{"compound": "low-density a-InGaZnO4 model with ρ = 5.24 g·cm⁻³", "system": "Zn atom (with a share of the trapped electrons; neighbours O at 1.93, 1.97 and 2.09 Å; nearest metal Ga at 2.51 Å; 1.72 Å from the defect) at an O vacancy (charge 0; the missing O was bonded to 1 In, 1 Ga and 1 Zn; nearest metals Ga at 1.5 Å, Zn at 1.7 Å, In at 2.3 Å, Zn at 3.0 Å and Zn at 3.2 Å)", "method": "HSE06 ΔSCF on r2SCAN geometries", "remark": "not checked against measurements; a learned potential made the glass; the structure isn't a minimum in HSE06", "core-level Zn 2p binding-energy shift (relative to its element's mean in the defect-free film) [eV]": -0.44}
{"compound": "a-In–Ga–Zn–O with cation ratio In:Ga:Zn = 1:1:4", "system": "Zn atom (neighbours O at 1.88, 2.01 and 2.02 Å; H at 1.63 Å; nearest metal Zn at 2.72 Å; 1.63 Å from the defect) at an O vacancy holding one H (charge -1; as H on metal; the missing O was bonded to 1 Ga and 2 Zn; nearest metals Zn at 1.6 Å, Zn at 1.7 Å, Zn at 2.1 Å, Zn at 2.2 Å and Zn at 3.3 Å)", "method": "LAK ΔSCF on r2SCAN geometries", "remark": "not checked against measurements; a learned potential made the glass; it may ionize in a larger cell; metals trap two of the electrons, and in HSE06 such forms are almost never as stable as charge +1; includes a lasting rearrangement of the glass; without the cell's charged background, about 0.2 eV higher per unit of positive charge", "core-level Zn 2p binding-energy shift (relative to its element's mean in the defect-free film) [eV]": 0.18}
{"compound": "a-In–Ga–Zn–O with cation ratio In:Ga:Zn = 3:1:2", "system": "Zn atom (neighbours O at 1.93, 1.93, 2.05 and 2.15 Å; nearest metal In at 3.10 Å), defect-free, melt-quenched sample 3", "method": "r2SCAN ΔSCF", "remark": "not checked against measurements; a learned potential made the glass", "core-level Zn 2p binding-energy shift (relative to its element's mean in the defect-free film) [eV]": 0.16}
{"compound": "rutile SnO2", "space_group": "P42/mnm", "system": "Sb on Sn's site next to Zn on Sn's site, charge -1, atom: Zn with 6 O at 2.07 to 2.18 Å, part of the defect", "method": "HSE06 ΔSCF on r2SCAN geometries", "remark": "such values missed their lab check, which had only other elements", "core-level Zn 2p binding-energy shift (relative to Zn on Sn's site at charge -2) [eV]": 0.56}
{"compound": "amorphous HfO2 on amorphous In3GaZn2O8", "system": "Zn atom (bonded to 5 O at 1.90 to 2.16 Å; 6.9 Å into the amorphous In3GaZn2O8 from the interface) in a stack", "method": "PBEsol ΔSCF on HSE06 geometries", "remark": "atoms' shifts narrowly missed their lab check; one small model of the interface", "core-level Zn 2p binding-energy shift (relative to the mean line inside the amorphous In3GaZn2O8) [eV]": -0.19, "initial-state part of the Zn 2p shift (relative to the mean line inside the amorphous In3GaZn2O8) [eV]": -0.25, "final-state (screening) part of the Zn 2p shift (relative to the mean line inside the amorphous In3GaZn2O8) [eV]": 0.06}
{"compound": "a-Al2O3 on a-In3GaZn2O8", "system": "Zn atom (bonded to 4 O at 1.90 to 2.29 Å; 2.2 Å from the defect's centre; 3.3 Å into the amorphous In3GaZn2O8 from the interface) at an O vacancy (charge +2; 2.8 Å into the amorphous In3GaZn2O8 from the interface) in a stack", "method": "HSE06 ΔSCF", "remark": "atoms' shifts narrowly missed their lab check; one small model of the interface; includes a wider rearrangement of the stack; atoms move off their sites", "core-level Zn 2p binding-energy shift (relative to the mean line inside the amorphous In3GaZn2O8 without the defect) [eV]": 1.09}
{"compound": "indium zinc oxide (amorphous, 1 In per 1 Zn)", "system": "Zn atom (neighbours O at 1.96, 1.97 and 2.14 Å; H at 1.63 Å; nearest metal Zn at 2.90 Å; 1.63 Å from the defect) at interstitial H (charge -1; as H on metal; nearest metals Zn at 1.6 Å, Zn at 1.8 Å, In at 2.6 Å, In at 2.8 Å and Zn at 3.2 Å)", "method": "LAK ΔSCF on r2SCAN geometries", "remark": "not checked against measurements; a learned potential made the glass; usually not the lowest form at this charge; includes a lasting rearrangement of the glass; without the cell's charged background, about 0.2 eV higher per unit of positive charge", "core-level Zn 2p binding-energy shift (relative to its element's mean in the defect-free film) [eV]": 0.24}
{"compound": "a-In–Ga–Zn–O with cation ratio In:Ga:Zn = 2:1:2", "system": "Zn atom (with a share of the trapped electrons; neighbours O at 2.01, 2.14 and 2.16 Å; nearest metal In at 2.66 Å; 2.72 Å from the defect) at interstitial H (charge -1; as a hydroxyl; nearest metals Zn at 2.5 Å, In at 2.6 Å, Ga at 2.6 Å, Zn at 2.6 Å and Zn at 2.7 Å)", "method": "r2SCAN ΔSCF", "remark": "not checked against measurements; a learned potential made the glass; it may ionize in a larger cell; metals trap two of the electrons, and in HSE06 such forms are almost never as stable as charge +1; without the cell's charged background, about 0.2 eV higher per unit of positive charge", "core-level Zn 2p binding-energy shift (relative to its element's mean in the defect-free film) [eV]": 0.24}
{"compound": "a-In–Ga–Zn–O with cation ratio In:Ga:Zn = 1:3:2", "system": "Zn atom (neighbours O at 1.90, 1.92, 1.93 and 2.14 Å; nearest metal Zn at 2.84 Å; 2.73 Å from the defect) at interstitial H (charge +1; as a hydroxyl; nearest metals Ga at 2.5 Å, Zn at 2.7 Å, In at 2.8 Å, Ga at 3.4 Å and Ga at 3.4 Å)", "method": "HSE06 ΔSCF on r2SCAN geometries", "remark": "not checked against measurements; a learned potential made the glass; without the cell's charged background, about 0.2 eV higher per unit of positive charge", "core-level Zn 2p binding-energy shift (relative to its element's mean in the defect-free film) [eV]": 0.28}
{"compound": "indium zinc oxide (amorphous, 1 In per 5 Zn)", "system": "Zn atom (with a share of the trapped electrons; neighbours O at 2.01, 2.02 and 2.11 Å; nearest metal Zn at 2.54 Å; 2.5 Å from the defect) at an O vacancy holding one H (charge -1; as H on metal; the missing O was bonded to 1 In and 3 Zn; nearest metals Zn at 1.8 Å, Zn at 2.2 Å, In at 2.3 Å, Zn at 2.5 Å and Zn at 3.1 Å)", "method": "LAK ΔSCF on r2SCAN geometries", "remark": "not checked against measurements; a learned potential made the glass; it may ionize in a larger cell; metals trap two of the electrons, and in HSE06 such forms are almost never as stable as charge +1; without the cell's charged background, about 0.2 eV higher per unit of positive charge", "core-level Zn 2p binding-energy shift (relative to its element's mean in the defect-free film) [eV]": -0.12}
{"compound": "a-In–Ga–Zn–O with cation ratio In:Ga:Zn = 1:3:6", "system": "Zn atom (with a share of the trapped electrons; neighbours O at 1.90, 2.00 and 2.01 Å; nearest metal In at 2.60 Å; 2.64 Å from the defect) at interstitial H (charge -1; as a hydroxyl; nearest metals Zn at 2.4 Å, Ga at 2.4 Å, Zn at 2.6 Å, Ga at 2.9 Å and Zn at 3.2 Å)", "method": "HSE06 ΔSCF on r2SCAN geometries", "remark": "not checked against measurements; a learned potential made the glass; it may ionize in a larger cell; metals trap two of the electrons, and in HSE06 such forms are almost never as stable as charge +1; without the cell's charged background, about 0.2 eV higher per unit of positive charge", "core-level Zn 2p binding-energy shift (relative to its element's mean in the defect-free film) [eV]": -0.36}
{"compound": "amorphous In-Zn oxide (In:Zn = 1:2)", "system": "Zn atom (neighbours O at 1.90, 1.91 and 1.92 Å; nearest metal Zn at 2.92 Å), defect-free, quenched sample 2", "method": "LAK ΔSCF on r2SCAN geometries", "remark": "not checked against measurements; a learned potential made the glass", "core-level Zn 2p binding-energy shift (relative to its element's mean in the defect-free film) [eV]": 0.64}
{"compound": "amorphous In-Ga-Zn oxide (In:Ga:Zn = 5:1:6)", "system": "Zn atom (neighbours O at 1.90, 1.91 and 1.95 Å; H at 1.69 Å; nearest metal Zn at 2.96 Å; 1.69 Å from the defect) at an O vacancy holding one H (charge +1; as H on metal; the missing O was bonded to 2 In and 2 Zn; nearest metals Zn at 1.9 Å, In at 2.0 Å, In at 2.2 Å, Zn at 2.4 Å and Zn at 3.0 Å)", "method": "LAK ΔSCF on r2SCAN geometries", "remark": "not checked against measurements; a learned potential made the glass; without the cell's charged background, about 0.2 eV higher per unit of positive charge", "core-level Zn 2p binding-energy shift (relative to its element's mean in the defect-free film) [eV]": 0.34}
{"compound": "a-In–Ga–Zn–O with cation ratio In:Ga:Zn = 2:1:3", "system": "Zn atom (neighbours O at 1.96, 1.97, 1.97 and 1.98 Å; nearest metal Zn at 2.72 Å), defect-free, melt-quenched sample 1", "method": "r2SCAN ΔSCF", "remark": "not checked against measurements; a learned potential made the glass", "core-level Zn 2p binding-energy shift (relative to its element's mean in the defect-free film) [eV]": 0.12}
{"compound": "gallium zinc oxide (amorphous, 1 Ga per 5 Zn)", "system": "metal with a share of the trapped electrons at an O vacancy holding one H (charge -1; with two electrons trapped on metals)", "method": "r2SCAN ΔSCF", "remark": "not checked against measurements; a learned potential made the glass; without the cell's charged background, about 0.2 eV higher per unit of positive charge; some sites may ionize in a larger cell; most sites are probably less stable than at charge +1", "core-level Zn 2p binding-energy shift (relative to its element's mean in the defect-free film, mean over 9 sites where that is Zn) [eV]": 0.01, "core-level Zn 2p binding-energy shift (relative to its element's mean in the defect-free film, lowest of 9 sites where that is Zn) [eV]": -0.49, "core-level Zn 2p binding-energy shift (relative to its element's mean in the defect-free film, highest of 9 sites where that is Zn) [eV]": 0.61}
{"compound": "indium zinc oxide (amorphous, 1 In per 3 Zn)", "system": "Zn atom (neighbours O at 1.93, 1.93 and 2.03 Å; H at 1.60 Å; nearest metal Zn at 2.62 Å; 1.6 Å from the defect) at an O vacancy holding one H (charge +1; as H on metal; the missing O was bonded to 2 In and 2 Zn; nearest metals Zn at 1.8 Å, Zn at 2.3 Å, In at 2.5 Å, In at 2.6 Å and Zn at 2.8 Å)", "method": "r2SCAN ΔSCF", "remark": "not checked against measurements; a learned potential made the glass; without the cell's charged background, about 0.2 eV higher per unit of positive charge", "core-level Zn 2p binding-energy shift (relative to its element's mean in the defect-free film) [eV]": 0.26}
{"compound": "amorphous In-Ga-Zn oxide (In:Ga:Zn = 5:1:3)", "system": "Zn atom (neighbours O at 1.90, 1.95, 1.95 and 2.06 Å; nearest metal In at 2.99 Å), defect-free, quenched sample 3", "method": "r2SCAN ΔSCF", "remark": "not checked against measurements; a learned potential made the glass", "core-level Zn 2p binding-energy shift (relative to its element's mean in the defect-free film) [eV]": -0.13}
{"compound": "a-In–Ga–Zn–O with cation ratio In:Ga:Zn = 1:1:2", "system": "Zn atom (neighbours O at 1.93, 1.93 and 2.06 Å; H at 1.71 Å; nearest metal Zn at 2.97 Å; 1.71 Å from the defect) at interstitial H (charge -1; as H on metal; nearest metals Zn at 1.7 Å, In at 1.9 Å, Zn at 3.2 Å, Ga at 3.3 Å and Ga at 3.3 Å)", "method": "LAK ΔSCF on r2SCAN geometries", "remark": "not checked against measurements; a learned potential made the glass; usually not the lowest form at this charge; without the cell's charged background, about 0.2 eV higher per unit of positive charge", "core-level Zn 2p binding-energy shift (relative to its element's mean in the defect-free film) [eV]": -0.12}
{"compound": "wurtzite ZnO", "system": "zinc–oxygen divacancy (V(Zn)–V(O)), charge 0, atom: Zn with 4 O at 1.89 to 2.02 Å, 3.1 Å from the defect", "method": "HSE06 ΔSCF on r2SCAN geometries", "remark": "such values missed their lab check, which had only other elements", "core-level Zn 2p binding-energy shift (relative to the perfect crystal) [eV]": -0.51}
{"compound": "a-SiO2 on a-InGaZnO4", "system": "Zn atom (bonded to 5 O at 1.99 to 2.18 Å; 2.0 Å into the amorphous InGaZnO4 from the interface) in a stack", "method": "HSE06 ΔSCF", "remark": "atoms' shifts narrowly missed their lab check; one small model of the interface", "core-level Zn 2p binding-energy shift (relative to the mean line inside the amorphous InGaZnO4) [eV]": 0.34}
{"compound": "a-In–Ga–Zn–O with cation ratio In:Ga:Zn = 2:1:1", "system": "Zn atom (neighbours O at 1.86, 1.87 and 1.89 Å; nearest metal Zn at 3.18 Å; 2.5 Å from the defect) at interstitial H (charge +1; as a hydroxyl; nearest metals Zn at 2.5 Å, In at 2.6 Å, In at 2.7 Å, In at 2.9 Å and In at 3.2 Å)", "method": "HSE06 ΔSCF on r2SCAN geometries", "remark": "not checked against measurements; a learned potential made the glass; without the cell's charged background, about 0.2 eV higher per unit of positive charge", "core-level Zn 2p binding-energy shift (relative to its element's mean in the defect-free film) [eV]": 0.11}
{"compound": "a-In–Ga–Zn–O with cation ratio In:Ga:Zn = 4:1:1", "system": "Zn atom (neighbours O at 1.92, 1.95, 2.15 and 2.24 Å; H at 1.91 Å; nearest metal In at 2.76 Å; 1.9 Å from the defect) at an O vacancy holding one H (charge +1; as H on metal; the missing O was bonded to 3 In and 1 Zn; nearest metals Zn at 1.9 Å, In at 2.1 Å, In at 2.2 Å, In at 2.4 Å and In at 3.6 Å)", "method": "LAK ΔSCF on r2SCAN geometries", "remark": "not checked against measurements; a learned potential made the glass; without the cell's charged background, about 0.2 eV higher per unit of positive charge", "core-level Zn 2p binding-energy shift (relative to its element's mean in the defect-free film) [eV]": 0.69}
{"compound": "amorphous In-Zn oxide (In:Zn = 2:1)", "system": "random atom, defect-free", "method": "LAK ΔSCF on r2SCAN geometries", "remark": "not checked against measurements; a learned potential made the glass", "core-level Zn 2p binding-energy shift (relative to its element's mean in the defect-free film, mean over 4 sites) [eV]": -0.35, "core-level Zn 2p binding-energy shift (relative to its element's mean in the defect-free film, lowest of 4 sites) [eV]": -0.55, "core-level Zn 2p binding-energy shift (relative to its element's mean in the defect-free film, highest of 4 sites) [eV]": -0.09, "scatter (1σ) of the core-level Zn 2p binding-energy shift (over 4 sites) [eV]": 0.21}
{"compound": "c-Si", "system": "O–Zn complex (O(i)–Zn(Si)), charge 0, atom: Zn with 1 O at 2.05 Å and 2 Si at 2.27 Å, part of the defect", "method": "PBEsol ΔSCF on r2SCAN geometries", "remark": "such values missed their lab check, which had only other elements; one k-point can split like atoms by about 0.3 eV", "core-level Zn 2p binding-energy shift (relative to Zn on Si's site at charge -2) [eV]": 1.38}
{"compound": "amorphous In-Ga-Zn oxide (In:Ga:Zn = 4:2:3)", "system": "Zn atom (neighbours O at 1.97, 1.98, 2.00 and 2.16 Å; nearest metal Zn at 2.83 Å; 2.3 Å from the defect) at an O vacancy (charge +2; the missing O was bonded to 2 In and 2 Zn; nearest metals Zn at 2.3 Å, In at 2.5 Å, Zn at 2.6 Å, In at 3.1 Å and In at 3.3 Å)", "method": "LAK ΔSCF on r2SCAN geometries", "remark": "not checked against measurements; a learned potential made the glass; without the cell's charged background, about 0.2 eV higher per unit of positive charge", "core-level Zn 2p binding-energy shift (relative to its element's mean in the defect-free film) [eV]": 0.32}
{"compound": "a-In–Ga–Zn–O with cation ratio In:Ga:Zn = 3:1:1", "system": "Zn atom (neighbours O at 1.97, 1.97, 1.99 and 2.11 Å; nearest metal In at 3.09 Å), defect-free, melt-quenched sample 3", "method": "HSE06 ΔSCF on r2SCAN geometries", "remark": "not checked against measurements; a learned potential made the glass", "core-level Zn 2p binding-energy shift (relative to its element's mean in the defect-free film) [eV]": -0.04}
{"compound": "gallium zinc oxide (amorphous, 5 Ga per 1 Zn)", "system": "Zn atom (neighbours O at 1.86, 1.94 and 1.95 Å; nearest metal Ga at 3.13 Å; 2.93 Å from the defect) at interstitial H (charge +1; as a hydroxyl; nearest metals Ga at 2.5 Å, Ga at 2.5 Å, Zn at 2.6 Å, Zn at 2.9 Å and Ga at 3.1 Å)", "method": "r2SCAN ΔSCF", "remark": "not checked against measurements; a learned potential made the glass; without the cell's charged background, about 0.2 eV higher per unit of positive charge", "core-level Zn 2p binding-energy shift (relative to its element's mean in the defect-free film) [eV]": 0.97}